Calculated properties

When orthorhombic ZnHg₂Pd [Pmm2] (+3% biaxial strain in the (001) plane) is calculated with PBE, the volume is 18.9 Å^3/atom.
When SiGe [Ama2] (+0.8% uniaxial strain along [100]) is calculated with LDA, the volume is 20.7 Å^3/atom.
We ran PET-MAD-S 1.6 (machine-learned potential) on hexagonal BaLiP [P-6m2] and found that its volume is 25.4 Å^3/atom.
We ran RPBE on Heusler AlRu₂Ti and found that its volume is 14.4 Å^3/atom.